First-principles data

Formula & Case & Functional & Remark & Result \\
\hline
HfHF(ads) on HfN(100) with Hf/N termination & - & rev-vdW-DF2 & this method missed its lab check & ΔE$_{form}$ with Hf(s) and HF(g) as reference states -2.07 eV \\
a free-standing (111) film of 6 cation layers cut from monoclinic (P21/c) ZrO2 & bare, doped with 1 Si for Zr per 49 Å² cell, dopants in the outermost cation layer & one-shot HSE06 on r2SCAN+rVV10 orbitals and geometries & not checked against measurements & Si substitution energy referenced to α-cristobalite (taken up) and monoclinic ZrO$_{2}$ (given off) 0.543 eV per Si \\
interstitial H in amorphous In-Al-Zn oxide (In:Al:Zn = 3:1:2) & mean over sites & HISS & a learned potential made the glass; not checked against measurements; some of its traps are shallow in r2SCAN, and may ionise in a larger cell & total energy of the O–H configuration with two electrons trapped nearby minus that of the hydride, both at charge -1 -0.42 eV \\
substitutional H on one Si site 4.2 Å below the Si-terminated TaSi$_{2}$(10$\bar{1}$2) surface & H off-centre in the vacancy, vacancy formation energy included & RPBE on rescaled rev-vdW-DF2 geometries & the same calculation in rev-vdW-DF2 missed its lab check on pure metals & H-for-Si substitution energy vs. ½ H$_{2}$(g) and bulk Si 2.43 eV \\
the gas-phase ligand exchange MoCp2Cl2 + SiH3N(CH3)2 → Mo(N(CH3)2)Cp2Cl + SiH3Cl & - & ωB97M-V//ωB97X-D3(BJ) & not checked against measurements & 298 K reaction enthalpy 55.8 kJ/mol; ΔG$_{rxn}$ (100 °C, 1 bar) 68.5 kJ/mol; ΔG$_{rxn}$ (200 °C, 1 bar) 71.7 kJ/mol; ΔG$_{rxn}$ (300 °C, 1 bar) 74.9 kJ/mol; ΔG$_{rxn}$ (400 °C, 1 bar) 78.0 kJ/mol \\
amorphous InZnO_x (In/Zn = 1/3) & Zn atom (bonded to 4 O; 3.97 Å from the defect) at interstitial H (charge -1; as H on metal; nearest metals Zn at 1.6 Å, Zn at 1.7 Å, Zn at 2.7 Å, In at 2.9 Å and Zn at 3.2 Å) & LAK on r2SCAN geometries & such values missed their lab check; a learned potential made the glass; usually not the lowest form at this charge; includes a lasting rearrangement of the glass & C_Q(⁶⁷Zn) 15.2 MHz \\
(0001) surface of β-Si$_{3}$N$_{4}$ with NH$_{2}$ and NH coverages of 6.0 and 6.0 nm⁻² & surface N atom (bonded to 2 Si, and to Hf of the adsorbate; 1.4 Å below the adsorbate-free surface's top heavy atom) beside the adsorbed product of the step Hf-N-H* + TiCl4 → Hf-N-TiCl3* + HCl (earlier: HfCl4 binds at N-H and loses Cl as HCl, then NH3 replaces the grafted group's Cl with NH2, releasing HCl (three times)), adsorption density 0.67 nm⁻² & r2SCAN on r2SCAN+rVV10 geometries & the product may have lower forms & ground-state Bader charge of N -2.16 e; q$_{Bader}$(N) with the core hole (hole charge included) -1.64 e \\
a Ge vacancy near the interface of SiO2 on relaxed Si0.25Ge0.75(001) & 3.3 Å into the Si0.25Ge0.75 from interface 2, at a site bonded to 3 Ge + 1 Si & DFT-HSE06 & one site in one model & net magnetic moment (spin only) in charge state +1 1 μ_B; d$_{min}$(Ge–Ge) across the vacancy, q = +1 2.84 angstrom; peak single-atom spin from Hirshfeld population analysis, on Ge, in the +1 charge state 0.52 μ_B \\